Simulation summary

When a Tc substitutional on Ti in rutile titanium(IV) oxide (P4<sub>2</sub>/mnm, no. 136) (charge +2, spin 1/2, about C2 symmetry, nucleus: Ti with 6 O at 1.87 to 2.04 Å, 3.04 Å from the atom with the most spin, mean of 2 alike) is calculated with HSE06 (remark: hardly checked against measurements for such a metal), the ⁴⁷Ti Fermi contact term a<sub>iso</sub> is -11.0 MHz and the dipolar hyperfine constant T for ⁴⁷Ti (A∥ = a<sub>iso</sub> + 2T) is -1.10 MHz.